Computed values

We ran r2SCAN+rVV10 on the point defect Zn_{i} in SbSc3Te3 (I4_132) and found that its binding energy of a single interstitial Zn atom is -0.80 eV, its insertion voltage for a single Zn atom is -0.40 V, its V(host + one Zn atom) − V(host) is 12.7 Å3 and its net cell magnetic moment change ΔM for one added Zn atom is 0.00 Bohr magnetons.
When the point defect Zn_{i} in Cu8Si (I4/mmm) is calculated with r2SCAN (remark: with one Cu atom pushed out of its site, with the framework broken), the binding energy of a single interstitial Zn atom is -2.18 eV.
We ran r2SCAN on interstitial Zn in HfZr3N (Pmn21) and found that its binding energy of a single interstitial Zn atom is -1.61 eV, its insertion voltage for a single Zn atom is -0.81 V, its V(host + one Zn atom) − V(host) is 20.2 Å3 and its net cell magnetic moment change ΔM for one added Zn atom is 0.00 Bohr magnetons.
When the point defect Zn_{i} in Pd6SbSn (P4/mmm) is calculated with r2SCAN, the binding energy of a single interstitial Zn atom is -1.65 eV, the insertion voltage for a single Zn atom is -0.82 V, the V(host + one Zn atom) − V(host) is 33.4 Å3 and the net cell magnetic moment change ΔM for one added Zn atom is 0.00 Bohr magnetons.
When the point defect Zn_{i} in AlNZr2 (P6_3/mmc) is calculated with r2SCAN, the binding energy of a single interstitial Zn atom is 0.31 eV, the insertion voltage for a single Zn atom is 0.15 V, the V(host + one Zn atom) − V(host) is 6.8 Å3 and the net cell magnetic moment change ΔM for one added Zn atom is 0.00 Bohr magnetons.
We ran r2SCAN on the point defect Zn_{i} in Ga2N3Ti5 (R-3m) and found that its binding energy of a single interstitial Zn atom is -1.53 eV, its insertion voltage for a single Zn atom is -0.76 V, its V(host + one Zn atom) − V(host) is 11.3 Å3 and its net cell magnetic moment change ΔM for one added Zn atom is 0.00 Bohr magnetons.
We ran r2SCAN on interstitial Zn in Ti2V3C4 (C2/m) and found that its binding energy of a single interstitial Zn atom is -3.69 eV, its insertion voltage for a single Zn atom is -1.84 V, its V(host + one Zn atom) − V(host) is 14.6 Å3 and its net cell magnetic moment change ΔM for one added Zn atom is 0.00 Bohr magnetons.
We ran r2SCAN on interstitial Zn in IrB (P-6m2) (remark: for that concentration alone, with the framework broken) and found that its binding energy of a single interstitial Zn atom is -2.17 eV.